DFT results

compound, space group, case, method, remark, result
La2CdPbO4Br2, Amm2, -, r²SCAN, -, formation energy -2.42 eV atom⁻¹
TaS4, P4/mcc, -, PBEsol, -, volumetric mass density 5.623 g/cm3; mean distance to the closest neighbouring atom 2.259 angstrom; unit-cell parameter a 5.475 angstrom; unit-cell parameter c 6.092 angstrom; average of the 5 shortest interatomic distances from the S site 2.599 angstrom
MoS4Te, P2/m, +1% biaxial strain in the (100) plane, HSEsol, -, calculated band-gap energy 0.00 eV
Mg2Cd4S3Se3, P3m1, at 3 GPa, B3PW91, -, calculated band-gap energy 2.51 eV
BaCaAu2Sb2, P-3m1, -, LDA, -, volume 25.9 A^3/atom
Cs2SSe3SrZn2, Cm, -, optB86b-vdW, doubtful: it includes the strain energy of another functional's geometry, formation energy -1.28 eV atom⁻¹
AlB2GaN4, Pm, +1.5% biaxial strain in the (010) plane, LDA, -, calculated Eg^dir 3.839 eV
F6Tl2V, Fm-3m, +1.6% uniaxial strain along [111], optB88-vdW, -, calculated band-gap energy 0.00 eV